Computed values

HfO2 (space group Pca21), C on O's site, on the O site with 4 Hf neighbours at a mean 2.18 Å, net spin 0 μB at charge +6 and 1 μB at charge +5, in a metastable form at charge +6 by HISS (remark: it has rearranged away from the named sites; one charge is never the lowest (negative U); an unsure charge correction; a lower structure may be missing; such values missed their lab check) => vertical emission energy for recombination of a conduction band electron with the defect in charge state +6 2.35 eV, E$_{abs}$ for electron photoemission to the conduction band from q = +5 (vertical) 6.94 eV, E$_{abs}$ for hole photoemission to the valence band from q = +6 (vertical) 4.62 eV
alpha-Al$_{2}$O$_{3}$ (space group R$\bar{3}$c), substitutional Te on the O site, spin magnetic moments of 1 and 0 μB in charge states +3 and +2, respectively, metastable in charge state +3 by DD-r2SCAN (remark: one charge is never the lowest (negative U); such values missed their lab check) => vertical emission energy for recombination of a conduction band electron with the defect in charge state +3 5.51 eV, E$_{abs}$ for electron photoemission to the conduction band from q = +2 (vertical) 8.39 eV, E$_{em}$ for hole capture at q = +2 (vertical, if radiative) 1.76 eV, E$_{abs}$ for hole photoemission to the valence band from q = +3 (vertical) 4.64 eV
m-ZrO$_{2}$, substitutional Pt on the Zr site, spin magnetic moments of 1 and 0 μB in charge states -3 and -4, respectively, metastable in charge state -4 by r²SCAN (remark: one charge is never the lowest (negative U); it has rearranged away from the named sites; the host also self-traps holes; such energies were too low in their lab check) => E$_{em}$ for hole capture at q = -4 (vertical, if radiative) 2.34 eV
Si, defect pair of C in an interstitial position and F in an interstitial position, spin-polarized, total moment 1 μB at charge state 0 and 0 μB at charge state -1 by HSE (remark: such energies were too low in their lab check) => vertical emission energy for recombination of a conduction band electron with the defect in charge state 0 0.29 eV, E$_{abs}$ for electron photoemission to the conduction band from q = -1 (vertical) 0.50 eV, E$_{em}$ for hole capture at q = -1 (vertical, if radiative) 0.64 eV, E$_{abs}$ for hole photoemission to the valence band from q = 0 (vertical) 0.85 eV
anatase (TiO$_{2}$), substitutional Co on the Ti site, spin-polarized, total moment 4 μB at charge state -1 and 3 μB at charge state -2 by DD-r2SCAN (remark: such values missed their lab check) => vertical emission energy for recombination of a conduction band electron with the defect in charge state -1 0.61 eV, E$_{abs}$ for electron photoemission to the conduction band from q = -2 (vertical) 2.32 eV
3C-SiC (space group F-43m), Mn on Si's site, net spin 4 μB at charge -1 and 5 μB at charge -2 by r²SCAN (remark: one charge would lose its carrier to a band; such energies were too low in their lab check) => E$_{em}$ for hole capture at q = -2 (vertical, if radiative) 1.68 eV
alpha-quartz SiO2 (space group P3221), S on O's site next to Sn on Si's site, net spin 0 μB at charge +2 and 1 μB at charge +1, in a metastable form at charge +2 by HISS (remark: it has rearranged away from the named sites; one charge is never the lowest (negative U); a lower electronic state was found; such values missed their lab check) => vertical emission energy for recombination of a conduction band electron with the defect in charge state +2 4.02 eV, E$_{abs}$ for hole photoemission to the valence band from q = +2 (vertical) 4.95 eV
cubic In$_{2}$O$_{3}$, N in an interstitial position, spin-polarized, total moment 2 μB at charge state +1 and 1 μB at charge state 0 by HISS (remark: the host also self-traps holes; such values missed their lab check) => E$_{em}$ for hole capture at q = 0 (vertical, if radiative) 1.42 eV
β-Si3N4 (space group P63/m), C on Si's site next to Ti on Si's site, net spin 0 μB at charge 0 and 1 μB at charge -1, in a metastable form at charge -1 by DD-r2SCAN (remark: such values missed their lab check) => vertical emission energy for recombination of a conduction band electron with the defect in charge state 0 2.22 eV, E$_{abs}$ for electron photoemission to the conduction band from q = -1 (vertical) 3.84 eV, E$_{em}$ for hole capture at q = -1 (vertical, if radiative) 3.11 eV, E$_{abs}$ for hole photoemission to the valence band from q = 0 (vertical) 4.73 eV